DFT results

compound, case, functional, remark, quadrupole coupling C_Q of ¹⁷O [MHz]
a-InGaZnO4 (cooling rate 270 K/ps), "O atom (bonded to 1 In, 1 Ga and 2 Zn; 3.67 Å from the defect) at interstitial H (charge +1; as a hydroxyl; nearest metals Zn at 2.4 Å, In at 2.6 Å, Ga at 2.6 Å, In at 2.8 Å and In at 2.9 Å)", HSE06 on r2SCAN geometries, such values missed their lab check; a learned potential made the glass, -2.32